Computed values

ordered In0.25Al0.75N (Cm, No. 8), -1.5% uniaxial strain along [010] by PET-MAD-S 1.6 (machine-learned potential) -> strain energy 2.280 meV/atom, longitudinal stress in uniaxial tension (+) or compression (−) -4.321 GPa
ordered SrZr0.5Ti0.5O3 (Fm-3m, No. 225), +1% uniaxial strain along [111] by PET-OMat-S (machine-learned potential) -> strain energy 0.868 meV/atom, longitudinal stress in uniaxial tension (+) or compression (−) 2.066 GPa